Simulation summary

Calculations on the reaction Ga-O + H2S → Ga-SH + H-O of one molecule with one Ga-O bond in Ga$_{2}$O$_{3}$ in the amorphous state (pre-reaction complex at one 1.91 Å bond chosen for its low TS energy, attacked Ga coordinated by 5 O, leaving O by 3 Ga at 120° and 121° to that bond) with r2SCAN+rVV10 (remark: a learned potential made the glass) yield a distance from the attacked Ga to the leaving O of 1.93 Å, a distance from the attacked Ga to the molecule's S of 3.28 Å, a distance from the molecule's S to the transferred H of 1.35 Å and a distance from the leaving O to the transferred H of 2.31 Å.